Calculated properties

PbHg2Mg2Ge3As8 (space group C2) was studied in r²SCAN0 (remark: doubtful: it includes the strain energy of another functional's geometry), where its excess enthalpy over a mechanical mixture of I-4 MgHgPb2As4 and I-4 MgHgGe2As4 equals 11.24 meV/atom. Within MS2, Pb3Hg2Mg2GeAs8 (space group C2) (remark: doubtful: it includes the strain energy of another functional's geometry) is found to have an excess enthalpy over a mechanical mixture of I-4 MgHgPb2As4 and I-4 MgHgGe2As4 of 8.109 meV/atom.